compound & space group & case & method & remark & result & experiment \\
\hline
InScN₂ & - & thin film exposing the (110) face, approximately 9 Å thick, {100} in cubic notation & PBE & - & ionization energy 3.8 eV & - \\
Ga₂InSbAs₂ & P3m1, #156 & (112̄0) facet, 6.4-Å-thick slab & MACE-MPA-0+D3(BJ) (machine-learned potential) & - & surface energy 0.7 J/m2 & - \\
dhcp Al & P63/mmc & (0001) surface, 11.8 Å film & PBE & - & surface energy 0.8 J/m2 & Al (Fm-3m): mean surface energy = 0.98 J/m² \\
Au₂RbK & Fm3̄m, #225 & - & r2SCAN+rVV10 & doubtful: it includes the strain energy of another functional's geometry & heat of formation -0.2 eV per atom & - \\
Ni₂HfSi₂ & I4/mmm, #139 & (100) facet, 9.3-Å-thick slab & PBE & - & computed band gap 0.0 eV & - \\
Ta3CN2 & Amm2 & (010) surface, 18.3 Å film & rev-vdW-DF2 & - & workfunction 4.7 eV & - \\
bismuth sulfide (Bi₂S₃) & - & two-dimensional crystal & PBE & doubtful & hole effective mass m_h* harmonically averaged over directions 1.432 mₑ & - \\
AlGa₂P₃ & Imm2, #44 & (100) facet, 11.7-Å-thick slab & HSE06@PBE & - & E_vac − E_CBM 4.0 eV & - \\